crystal & symmetry & case & theory & defect formation enthalpy ΔHf [eV] \\
\hline
Ba3MgTaNbO9 & P3m1 & neutral O vacancy (next to 1 Mg and 1 Ta), 30-atom cell, from the pure elements & MACE-MPA-0 (machine-learned potential) & 6.0 \\